{"formula": "a-InGaZnO4 (low density, 5.53 g/cc)", "case": "O atom (neighbours Ga at 1.96 Å (which has 4 O), In at 2.21 Å (5 O), In at 2.21 Å (5 O), In at 2.23 Å (6 O)), quenched sample no. 8, free of defects, convolved with a 1 eV broadening function, energies calibrated on the observed peak of ZnO", "xc": "r²SCAN with half a core hole", "remark": "such values missed their lab check; a learned potential made the glass", "onset of the O K-edge absorption (where the cross-section reaches 0.25 Mb) [eV]": 531.79, "centroid of the O K-edge absorption (over 528 to 548 eV) [eV]": 538.57, "peak energy of the O K-edge absorption (1st of 4 peaks) [eV]": 533.8, "peak energy of the O K-edge absorption (2nd of 4 peaks) [eV]": 537.5, "peak energy of the O K-edge absorption (3rd of 4 peaks) [eV]": 538.9, "peak energy of the O K-edge absorption (4th of 4 peaks) [eV]": 546.2}